Computed values

Crystal; Symmetry; Theory; Volume per atom [Å³ per atom]
rhombohedral Au2Cd3; R-3m; DFT-PBEsol; 18.7
CdLaSn; P63/mmc; DFT-HSE06; 27.7